[r2SCAN+SOC] Ga2InPd8(001) slab [#71], 12.1 Å thin film (remark: doubtful: it includes the strain energy of another functional's geometry): surface energy = 1.51 J/m^2